Computed values

orthorhombic ordered W0.5Mo0.5O3 (Cmmm, #65), P = 10 GPa by r2SCAN meta-GGA => maximum first-shell O–neighbour separation r_max 1.884 angstrom, dilatation ΔV/V -4.914 %
orthorhombic Ti3MoN2 (Imm2, #44), +0.75% uniaxial strain parallel to [010] by r2SCAN meta-GGA => average volume per atom 12.5 A^3/atom
rhombohedral AlNbCSi (R3m, #160) by DFT (PBEsol) => average volume per atom 13.1 A^3/atom
trigonal PtSeTe (P-3m1, #164), P-3m1 ordered phase, 25% dissimilar pairs by PBE+D3(BJ) => density of states N(E) averaged over approximately EF ± 0.4 eV 0.333 states/eV per atom, energy relative to the P-3m1 ordering with 50% unlike pairs 12.32 meV/atom
hexagonal CrSe2 (P6_3/mmc, #194), +2% (0001) biaxial strain by DFT-LDA => average volume per atom 18.4 A^3/atom
monoclinic InGaO3 (C2/m, #12), P = 8 GPa by mBJ => calculated minimum direct energy gap 3.797 eV [observed: InGaO3 (β-Ga2O3 type, C2/m) at ambient pressure: band gap 3.3 eV (approximate)]
monoclinic CoMoGe2 (P2_1, #4), +2% axial strain along [010] at fixed cross-section by DFT (PBEsol) => mean NN distance 2.416 angstrom, minimum first-shell coordination distance d_min of Co 2.364 angstrom, maximum first-shell Co–neighbour separation r_max 3.045 angstrom
HfSn2S5Se, freestanding sheet, isotropic in-plane strain of +2.4% by PET-OMat-S (machine-learned potential) => E_strain 10.80 meV/atom, mean normal membrane stress (tension positive) 1.720 N/m
trigonal MgCdZnO3 (P3m1, #156), +1% (0001) biaxial strain by MACE-MPA-0 (machine-learned potential) (remark: without LO-TO splitting) => highest phonon wavenumber at q = 0 (without LO–TO splitting) 558 cm⁻¹
AgVF6 (P42nm) by r2SCAN meta-GGA => largest single-site spin moment (m_max) 0.000 Bohr magnetons
tetragonal HfGeSi4N8 (I-4, #82), +1.5% axial strain along [001] at fixed cross-section by HSE06@PBE => calculated VBM–CBM gap 3.83 eV
monoclinic SnGe2SiO8 (P2/m, #10) by DFT (PBEsol) => min. optical phonon freq. at Γ (imag. as negative) 142.5 cm⁻¹, average electronic part of the relative permittivity 4.258, isotropically averaged refractive index n(λ → ∞) 2.063
orthorhombic SrMnCO2 (Pmmm, #47), +2% uniaxial strain parallel to [100] by r2SCAN meta-GGA => net magnetic moment μ 0.00 μB/atom
In (Im-3m) by revPBE+SOC => density of states N(E) averaged over approximately EF ± 0.2 eV 0.471 states/eV per atom, Fermi velocity averaged over the Fermi surface 14.40 10⁵ m/s
cubic Zr3NbNi2 (Fd-3m, #227) by DFT (PBE) => average volume per atom 18.0 A^3/atom
trigonal InGa2AlSe4 (P3m1, #156), +2% biaxial strain parallel to (0001), zero out-of-plane strain by HSE06@PBE => calculated VBM–CBM gap 1.18 eV
InN, +1.5% axial strain along [1-100] at fixed cross-section by HSE06 hybrid DFT => calculated minimum direct energy gap 0.426 eV [observed: unstrained InN (P63mc): band gap 0.69 eV]
orthorhombic HfVSi4 (Amm2, #38), P = 20 GPa by DFT (PBE) => average volume per atom 13.1 A^3/atom
α-WB (I41/amd), -2% uniaxial strain along [110] by r2SCAN meta-GGA => E_strain 8.190 meV/atom, uniaxial tensile stress (negative in compression) -12.52 GPa
orthorhombic ZnGa2Se4 (Ama2, #40), +0.5% (001) biaxial strain by DFT (PBEsol) => maximum first-shell Se–neighbour separation r_max 2.488 angstrom, lattice strain Δd/d0 of the (001) planes -0.453 %
monoclinic ScAgBr4 (P2/m, #10) by DFT-LDA => min. optical phonon freq. at Γ (imag. as negative) 37.40 cm⁻¹
ordered Hf0.5Zr0.5Se2, freestanding sheet, uniaxial strain εxx = +3%, x ∥ shortest lattice vector by DFT-LDA => ionization potential 5.68 eV
orthorhombic Ru2CuNi (Pmmm, #47), +1.5% (001) biaxial strain by PW91 => density of states N(E) averaged over approximately EF ± 0.2 eV 1.139 states/eV per atom, Fermi velocity averaged over the Fermi surface 3.392 10⁵ m/s
monoclinic CoCd3O4 (Pm, #6) by DFT (PBEsol) => average volume per atom 14.7 A^3/atom